First-principles data

compound; space group; theory; result
monoclinic Al7InN8; Cm; DFT-r2SCAN; elastic constant C46 2.7 GPa
trigonal ZnMgS2; P3m1; DFT-r2SCAN; "elastic constant C11 104 GPa; elastic constant C12 52.5 GPa; elastic constant C13 44.0 GPa; elastic constant C33 119 GPa; elastic constant C44 21.3 GPa; elastic constant C14 -0.6 GPa"